Calculated properties

IrAsTe, thin film exposing the (010) face, ca. 12 Å thick, outermost tellurium exchanged for selenium; PBEsol; average nearest-neighbour interatomic distance: 2.475 Å; z_max − z_min of the atomic positions: 10.33 Å; shortest interatomic distance between a substituted site and the remainder of the film: 2.501 Å